| Formula | Case | Functional | Remark | O-to-closest-O separation (typ.) [Å] | Typical interatomic distance from oxygen to the closest ruthenium [Å] | Typical interatomic distance from oxygen to the closest silicon [Å] | Ru-to-closest-Ru separation (typ.) [Å] | Typical interatomic distance from ruthenium to the closest silicon [Å] | Si-to-closest-Si separation (typ.) [Å] |
|---|---|---|---|---|---|---|---|---|---|
| Ru₃₀Si₄₅O₂₅ as a non-crystalline solid | melt-quenched | PBEsol | its elements have begun to separate, so it may depend on the cell's size; a learned potential made the glass | 2.54 | 3.33 | 1.64 | 2.76 | 2.33 | 2.66 |